Calculated properties

monoclinic Zr₂Ti₄MoN₇ (C2/m, No. 12), (1 0 0) surface, 9.6 Å thick film
functional: HSE06
remark: doubtful: it includes the strain energy of another functional's geometry
surface energy: 2.13 J/m²

MoNi8 (I4/mmm), (100) surface, 3.7 Å film
functional: EAM (force field)
surface energy: 1.98 J/m²